Simulation summary

With r2SCAN+rVV10, we obtain for an O atom (in CO; bonded to C) of reacted tricarbonyl(1,3-cyclohexadiene)ruthenium (split into C8H8O2Ru (on Cu) and CO (on Cu)) on clean (111) surface of copper (surface concentration Γ = 1.14 nm⁻²) (remark: other products may be lower) a bond length O-C of 1.17 Å and a height above the adsorbate-free surface's top heavy atom of 2.6 Å.
Calculations on rock salt GaN with Zn on 8.33% of the cation sites and O on 8.33% of the anion sites (stress-free, one quasi-random Ga44Zn4N44O4 cell) with HSE06 on r2SCAN+rVV10 geometries (remark: the same calculation in r2SCAN+rVV10 missed its lab check) yield an energy relative to the wurtzite phase of 871.3 meV per formula unit.
With r2SCAN+rVV10//rev-vdW-DF2, we obtain for *SiBr₂Cl₂ → *SiBr₂Cl + *Cl on NbSi₂(101̄2) (Si-terminated) (remark: not checked against measurements) a reaction energy (each species adsorbed separately) of -1.29 eV.
With r2SCAN+rVV10, we obtain for scandium-doped wurtzite AlN (41.7% of cation sites) ((0001) film, 0% biaxial strain, Al₂₈Sc₂₀N₄₈ SQS cell, homogeneous polarization switching via the h-BN-like structure) a volume per cation site (at the transition state) of 21.25 Å³, a c/a ratio (at the transition state) of 1.356 and a calculated band gap (at the transition state) of 1.54 eV.